ScHfZn2 (Fm-3m), (110) surface, 4.6 Å film by DFT-LDA → electronic DOS in a window of about ±0.2 eV centered on the Fermi energy 1.540 states/eV per atom